{"formula": "Cu2Al2Te3S", "sg": "C2", "case": "S vacancy", "xc": "HSE06", "(0/-) level relative to the valence band maximum [eV]": 1.27, "(0/-) level's depth below the conduction band minimum [eV]": 0.79, "(-/2-) level relative to the valence band maximum [eV]": 1.63, "(-/2-) level's depth below the conduction band minimum [eV]": 0.43}
{"formula": "BaCrF5", "sg": "P212121", "case": "(010) surface, ending in F over 2 F, from the bulk band edges", "xc": "HSE06", "E_vac − E_CBM [eV]": 2.28}
{"formula": "Ag2 Mg1 Si1 Te4", "sg": "I-42m", "case": "silver-site vacancy (V_Ag)", "xc": "HSE06", "(0/-) level relative to the valence band maximum [eV]": 0.07, "(0/-) level's depth below the conduction band minimum [eV]": 1.35}
{"formula": "ZrPdSb", "sg": "Pnma", "case": "(210) surface, ending in Sb over Zr", "xc": "r²SCAN", "surface energy per unit area [J/m2]": 1.02}
{"formula": "Ni2 Se4 W1", "sg": "I-42m", "xc": "r2SCAN+rVV10", "E_exfol [meV/Å²]": 21.0, "energy per atom required to isolate a layer from the bulk [meV atom⁻¹]": 90, "single-layer electronic density of states at the Fermi energy [per eV per atom]": 0.54, "single-layer work function Φ [eV]": 4.94}
{"formula": "C5H3CdN5O2", "sg": "P2_1/c", "xc": "r2SCAN+rVV10", "computed Eg (1L) [eV]": 2.50}
{"formula": "TaNb4Se2S2", "sg": "C2/m", "case": "(001) surface, ending in Se over Nb", "xc": "r²SCAN", "vacuum work function [eV]": 3.60}
{"formula": "Cu3 S1 Te3 V1", "sg": "R3m", "case": "tellurium-on-sulfur antisite (Te_S), in the growth that favours it most", "xc": "r2SCAN with HSE06 band edges", "formation energy at the VBM for charge state 0 [eV]": 0.02}
{"formula": "Cd1 Cs2 Se8 Sn3", "sg": "P2_12_12_1", "case": "cesium-site vacancy (V_Cs), site 4a at 0.25 0.88 0.05", "xc": "r2SCAN+rVV10 with HSE06 band edges", "remark": "further charges may be stable", "N_unpaired (q = 0)": 1, "N_unpaired (q = -1)": 0.00}
{"formula": "Cu2 O3 Sr1", "sg": "Cmmm", "xc": "r²SCAN", "energy above hull (E_hull) [meV atom⁻¹]": 8, "atomization energy per atom [eV per atom]": 4.56, "mass per unit volume [g cm⁻³]": 5.51}
{"formula": "Be1 Cu2 S4 Si1", "sg": "I-42m", "case": "aluminum dopant on a beryllium site (Al_Be), in the growth that favours it most", "xc": "r2SCAN with HSE06 band edges", "formation energy at the VBM for charge state +1 [eV]": -0.32, "formation energy at the VBM for charge state -1 [eV]": 4.11}
{"formula": "wurtzite BeO", "case": "lithium-vacancy pair (Li_Be–V_O)", "xc": "HSE06", "remark": "Li_Be–v_O(-3) is lower with its parts further apart; some electrons of Li_Be–v_O(-4) may be the host's own; Li_Be–v_O(-4) has rearranged away from the named sites; Li_Be–v_O(-4) may not be converged", "(3-/4-) level relative to the valence band maximum [eV]": 9.25, "(3-/4-) level's depth below the conduction band minimum [eV]": 0.33}
{"formula": "B3 O8 Rb2 Sb1", "sg": "P2_1/c", "case": "hydrogen interstitial (H_i)", "xc": "r2SCAN with HSE06 band edges", "zero-phonon line for hole capture in charge state -1 [eV]": 3.35, "Franck–Condon shift for hole capture at charge -1 [eV]": 1.62, "average phonon energy ⟨ħω⟩ for hole trapping at a defect of charge -1 [meV]": 57, "classical barrier ΔEb for non-radiative hole capture in the -1 charge state [eV]": 0.46, "PL peak position for radiative hole capture by the -1 charge state [eV]": 1.73, "emission FWHM at 300 K for hole capture in charge state -1 [eV]": 0.80}
{"formula": "Sc2TeSe2", "sg": "Immm", "case": "(010) surface, ending in Sc2TeSe2 over Sc2TeSe2", "xc": "r2SCAN+rVV10", "surface energy per unit area [J/m2]": 0.49}
{"formula": "YScZnAl", "sg": "F-43m", "case": "neutral Al vacancy, Al-rich", "xc": "r²SCAN", "unrelaxed defect formation energy [eV]": 2.01, "ΔM_net [Bohr magnetons]": 0.0}
{"formula": "GdInO3", "sg": "P63cm", "case": "neutral In vacancy, In-rich", "xc": "r²SCAN", "formation energy [eV]": 8.39}